formula; symmetry; method; result
C15 LaRu₂; Fd-3m; revPBE; "spin magnetic moment of La 0.00 Bohr magnetons; spin magnetic moment of Ru 0.00 Bohr magnetons"
La5Si3; I4/mcm; r²SCAN+D4; spin magnetic moment of La 0.35 Bohr magnetons
dhcp La; P63/mmc; HSE06+D3; spin magnetic moment of La 0.00 Bohr magnetons